Simulation summary

Q: What does PBEsol ΔSCF on r²SCAN+rVV10 geometries give for a surface Rh atom (bonded to 9 Rh, and to S of the adsorbate; 0.1 Å above the adsorbate-free surface's top heavy atom) beside reacted thiophene (rearranged) on bare Rh(111) (coverage 1.01 per nm²) (remark: its lab check passed, but had no case like this; other products may be lower)?
A: The Rh 3d5/2 core-level binding energy relative to E_F (calibrated against one experimental peak) is 307.10 eV and the E_B(Rh 3d5/2) − E_B(substrate Rh 3d5/2) is -0.12 eV.